First-principles data

intermetallic La$_{2}$ScHf (Pmm2) by PET-OMat-S (machine-learned potential) -> lowest zone-centre optic mode frequency (negative when imaginary) 18.36 cm⁻¹
CaTiCo10 (P6/mmm) by GGA-PBE (remark: doubtful) -> density of electronic states g(E) within roughly 0.4 eV on either side of the Fermi level 1.320 states/eV per atom, spin polarization near the Fermi level -70.39 %, largest local spin magnetic moment μ$_{spin}$ 1.721 μ_B
ilmenite-type ZnSnO3 (R-3) by GGA-PBEsol -> reciprocal of the direction-averaged inverse hole effective mass 2.833 m_e
Mg2ZrTiO6 (Fm-3m) by rigid-ion Morse (force field) (remark: without LO-TO splitting) -> highest optical phonon frequency at Γ 1021 cm⁻¹
NbW$_{2}$TaSi$_{5}$ (niobium tungsten tantalum silicide) (Cm) by r²SCAN -> mean distance d$_{avg}$ of the 10 nearest atoms from the Ta site 2.781 angstrom
Na3Ag2V2F13 (C2/m) by PBE+U -> mean atomic volume 13.2 Å^3/atom
WMoSe4 (C2/m), -1.5% uniaxial strain along [010] by PBE+D3(BJ) -> a-axis lattice constant 26.20 angstrom, length of lattice vector b 3.231 angstrom, unit cell dimension c 5.698 angstrom, ρ 8.406 g/cc, mean nearest-neighbour distance 2.525 angstrom, shortest Se–neighbor distance in the first coordination shell 2.522 angstrom
LiMg2Hg (Fm-3m) by vdW-DF-C09 -> stiffness matrix element C44 59.55 GPa, Voigt-Reuss-Hill Poisson ratio ν$_{VRH}$ 0.250, longitudinal acoustic velocity (polycrystalline average) 4.287 km s⁻¹, polycrystalline shear wave velocity 2.475 km s⁻¹, elastic Debye temperature θ$_{D}$ 309.9 K
hexagonal cadmium selenide, +1.5% shear strain between [11-20] and [1-100] by GGA-PBEsol -> calculated electronic band gap 0.65 eV; vs experiment: unstrained CdSe (wurtzite, P63mc): band gap = 1.73 eV
GeSi$_{2}$O$_{6}$ (C2), on the lattice of SnSi2O6 by GGA-PBE -> modulus of rigidity (Hill average) 39.16 GPa, E$_{VRH}$ 78.43 GPa
HfTiO4 (Pc) by GGA-PBEsol -> mean atomic volume 10.5 Å^3/atom
Ga2AlAs3 (Cm), -1.5% uniaxial strain along [100] by PW91 -> reciprocal of the direction-averaged inverse hole effective mass 0.096 m_e